Calculated properties

formula & symmetry & case & method & remark & result \\
\hline
NiPd4Fe4 & I4/mmm & (100) face, 8.0 Å thin film & HSEsol & - & maximum site-projected spin moment 3.466 μ_B \\
Zr3S2Se3Te & Cm & 2D sheet, layer count 2 & r2SCAN+D3(BJ) & - & cleavage energy Ecl 0.3 J m⁻² \\
Cd5Mg3S6Se2 & Cm & neutral vacant magnesium site (VMg) (next to 3 S and 1 Se), calculated in a cell of 32 atoms & vdW-DF2 & - & computed largest spacing between adjacent energy levels near the Fermi level 1.656 eV; computed E_gap (HOMO-LUMO) 0.000 eV \\
Hf2S3Se & - & P substituting for Se in a sheet, 1 in 6 & MS0 & doubtful: it includes the strain energy of another functional's geometry & substitution energy 2.5 eV \\
CuO2Br & R-3m & (11-20) surface, 7.9 Å film & HISS & - & net magnetization 0.3 Bohr magnetons per atom \\
antifluorite Mg2C & - & magnesium-site rhodium (RhMg), Rh doping level: 3.85% & r²SCAN & doubtful: the cell's symmetry or starting geometry may have kept it from a lower structure & computed largest spacing between adjacent energy levels near the Fermi level 0.450 eV; computed E_gap (HOMO-LUMO) 0.326 eV \\
Al2Co8NbTi & P3m1 & neutral aluminum antisite on the cobalt site (AlCo) (site 4 of 4), 36 atoms per supercell, pure elements as reference & r²SCAN & doubtful & E_f -0.5 eV \\
Pb4IrCo3Nb4 & P-43m & - & HSE & - & ΔHf 0.0 eV atom⁻¹ \\
Sn3InIr2Ca2 & Cm & (010) face, 6.5 Å thin film & DFT-LDA & - & E_vac − EF 3.7 eV \\
Al2Se5 & C2/m & neutral vacant selenium site (VSe) (3-fold site), 42-site supercell, μ_Se at the Se-rich limit & PET-OMat-S+D3(BJ) (machine-learned potential) & doubtful: the cell's symmetry or starting geometry may have kept it from a lower structure & E_f 3.3 eV \\
Sc7Co2S2 & Imm2 & - & PET-OMat-S (machine-learned potential) & - & mean atomic volume 19 Å³ per atom \\
Cu9Ag & Cmmm & neutral vacant copper site (VCu) (site 3 of 5), calculated in a cell of 50 atoms & DFT-LDA & - & DOS within ~0.4 eV of EF 0.280 states/eV per atom \\
NbTi2Ge2 & P4/mbm & neutral vacant titanium site (VTi), calculated in a cell of 40 atoms & r2SCAN+SOC & - & DOS within ~0.4 eV of EF 0.553 states/eV per atom \\
Ga5FeRu4 & P4/mmm & (110) face, 4.2 Å thin film & GGA-PBEsol & - & net magnetization 0.5 Bohr magnetons per atom \\
AuPd2 & I4/mmm & gold-site gallium (GaAu), 1/9 substitution & PET-OMat-S (machine-learned potential) & - & substitution energy -1.5 eV \\
inverse trirutile WCr2O6 & - & (100) face, 4.6 Å thin film & r²SCAN & not the ground state & E_vac − E_VBM 5.8 eV \\
CrMoSc2 & P4mm & neutral vacant chromium site (VCr), calculated in a cell of 32 atoms & HISS & - & DOS within ~0.4 eV of EF 0.570 states/eV per atom \\
BaMg2P2O8 & P-3 & - & GGA-PBEsol & - & lowest zone-centre optic mode frequency (negative when imaginary) 61.38 1/cm \\
LiO3 & Imm2 & (010) face, 9.9 Å thin film & TASK & - & DOS within ~0.2 eV of EF 0.197 states/eV per atom \\
Zr3Sr2O8 & C2/m & oxygen-site sulfur (SO) (site 1 of 3), 1/16 substitution & HSE & doubtful & substitution energy 2.8 eV \\
BiAgYb & P63mc & - & EV93 & - & DOS within ~0.2 eV of EF 0.062 states/eV per atom \\
Ru4Co3NiAl8 & I4/mmm & - & PET-OMat-S (machine-learned potential) & - & G_VRH 112.8 GPa; Young's modulus (Voigt–Reuss–Hill average) 281.1 GPa; maximum phonon frequency at Γ (simulation cell) 434.6 1/cm; excess enthalpy over a mechanical mixture of P4/mmm RuCoAl2 and P4/mmm RuNiAl2 -7.003 meV/atom; VRH Poisson's ratio 0.246; isotropic aggregate VP 6.921 km s⁻¹ \\
Ga2SSe2 & I41md & gallium-site aluminum (AlGa), 1/12 substitution & r²SCAN & - & lattice parameter along the a axis 7.008 Å; lattice constant c 11.26 Å; mean dopant–neighbour distance over the 4 closest atoms 2.380 Å; atomic volume change ΔΩ/Ω0 -0.081 % \\
Co5Si & P4/mmm & (101) surface, 5.0 Å film & r²SCAN & - & DOS within ~0.2 eV of EF 0.800 states/eV per atom; spin polarisation in the vicinity of the Fermi level -54.81 %; maximum site-projected spin moment 2.106 μ_B \\
Mo5Nb4Ti & P4/mmm & (101) face, 12.5 Å thin film & r2SCAN+SOC & - & DOS within ~0.2 eV of EF 0.839 states/eV per atom \\
Ga5NiIr6 & - & (001) thin film, approx. thickness: 13 Å, orientation: {110} (parent cubic basis), substitution: Al for outermost Ga & PBEsol+DMFT & - & highest long-lived on-site d-electron moment in the paramagnetic (PM) phase 0.338 μ_B; largest unscreened (instantaneous) d-shell local moment 1.080 μ_B; quasiparticle mass enhancement 1/Z 1.255 \\
Cu2NbZr3 & P4/mmm & neutral vacant niobium site (VNb), 24 atoms per supercell, pure elements as reference & PET-MAD-S 1.6 (machine-learned potential) & - & E_f 1.4 eV \\
Au3Pd3Mg & P63/m & (0001) face, 9.3 Å thin film & HSE & doubtful & E_vac − EF 4.9 eV \\
CuTi2Te4 & I41/amd & Hf substituting for Ti, 1 in 8 & PET-OMat-S (machine-learned potential) & - & substitution energy -0.3 eV \\
La14YAl & P4/mmm & neutral La vacancy (site 1 of 5), 32-atom cell, from the pure elements & HSE & doubtful: it includes the strain energy of another functional's geometry & E_f 1.3 eV \\
InZr3N2 & P63/mmc & neutral vacant nitrogen site (VN), 36 atoms per supercell, pure elements as reference & r²SCAN & - & E_f 3.8 eV \\
Zn4AuRh3 & Pmmm & zinc-site lithium (LiZn) (next to 4 Au and 4 Rh), 1/16 substitution & r²SCAN & - & DOS within ~0.4 eV of EF 0.362 states/eV per atom \\